cubic Ir1 Sb1 Te1 in P2₁3, cubic, (001)-oriented surface, 12.8 Å thick / TASK / ionization potential (IP) 4.78 eV
cubic Mn2 Nb1 Zr1 in Fm3̄m, cubic, Ta-on-Nb substitution, sublattice concentration 1/8 / PBEsol+DMFT / maximum long-time d-shell magnetic moment in the paramagnetic phase 0.392 μ_B / largest instantaneous d-shell magnetic moment 1.951 μ_B
D019 WIr₃ in P6₃/mmc, hexagonal / r²SCAN / N(E) within ~0.4 eV of E_F 0.550 states/eV per atom / arithmetic mean of the Voigt and Reuss shear moduli 212.2 GPa / E_Hill 537.0 GPa / stiffness matrix element C11 678.2 GPa / stiffness matrix element C12 218.6 GPa / stiffness matrix element C13 228.5 GPa
ScTi2PtN in I4/mcm, (100) surface, 5.7 Å film / PBEsol / calculated band-gap energy 0.00 eV
rhombohedral ordered SnS₀.₅Se₀.₅ in R3m, rhombohedral, In-on-Sn substitution (next to 3 S), sublattice concentration 1/14 / MS1 / calculated largest energy gap near the Fermi level 0.244 eV / calculated E_LUMO − E_HOMO 0.000 eV
CaSnF6 in Fm-3m, (001) surface, 4.2 Å film / HSE12s / calculated E_g (direct) 8.303 eV
tetragonal As4 In2 Sn1 Zn1 in I4̄2m, tetragonal, Cd-on-Zn substitution, sublattice concentration 1/4 / r²SCAN / cell parameter a 6.025 angstrom / lattice constant c 12.02 angstrom / mean distance between the dopant and its 4 nearest neighbours 2.628 angstrom / relative change in volume per atom 1.445 %
orthorhombic Cl1 H2 Li1 O1 in Pmma, orthorhombic, N-on-O substitution, sublattice concentration 1/8 / BEEF-vdW / net spin magnetic moment per cell 0.999 μ_B / largest on-site spin moment 0.610 μ_B
hexagonal ordered Hg₀.₅Zn₀.₅Te in P6₃mc, hexagonal, Al-on-Zn substitution, sublattice concentration 1/8 / r²SCAN / cell parameter a 4.498 angstrom / lattice constant c 14.76 angstrom / mean distance between the dopant and its 4 nearest neighbours 2.692 angstrom / relative change in volume per atom 1.226 %
rhombohedral Ag1 Ca2 O6 Ru1 in R3, rhombohedral, Sr-on-Ca substitution (site 1 of 2), sublattice concentration 1/14 / r2SCAN+D3(BJ)-ATM / ΔE_sub 0.17 eV
Ta3Ru4Cu in Pmmm, neutral Cu vacancy, 32-atom cell / r²SCAN / N(E) within ~0.4 eV of E_F 0.377 states/eV per atom
tetragonal Au1 Ga5 La1 in P4/mmm, tetragonal, neutral Au vacancy defect, 28-atom supercell / mBEEF / N(E) within ~0.4 eV of E_F 0.421 states/eV per atom
monoclinic C2 Cs1 N5 in C2/c, monoclinic / HSE06 (remark: doubtful: it relaxed to a cell whose proportions differ from the given one's by over 8%) / formation enthalpy 0.09 eV/atom
trigonal B1 La2 Pd6 in P3̄m1, trigonal / PBEsol / bulk modulus 129 GPa
Ca2Pd3Si in R-3m, Ge substituting for Si, 1 in 4 / PBEsol / ΔE_sub 0.12 eV
monoclinic Pt1 S3 Se1 Sn1 in C2/m, monoclinic, neutral S on the Se site, relative to the pure elements, supercell of 48 atoms / HSE06 / defect formation energy 0.05 eV